| compound | symmetry | functional | result |
|---|---|---|---|
| Pd7S4 | P2_12_12 | r²SCAN | 4d orbital population per Pd atom (occupied states) 9.1; band center ε_4d − E_F of occupied Pd states -2.89 eV; 3p orbital population per S atom (occupied states) 4.4; band center ε_3p − E_F of occupied S states -4.76 eV |
| LaScPd2 | R-3m | r²SCAN | ε_1 at 633 nm -6.0; imaginary part of the dielectric function at 633 nm 16 |